DFT results

* Mo in place of one Si atom in the top plane of the Si/Ti-terminated Ti5Si3(0001) surface: rev-vdW-DF2 vertical position of Mo above the clean surface's outermost atoms -0.01 Å, shift of Mo from its lattice site 0.06 Å, closest molybdenum–titanium contact distance 2.43 Å, partial charge on Mo from Bader analysis -1.11 e, largest shift in a host atom's position 0.27 Å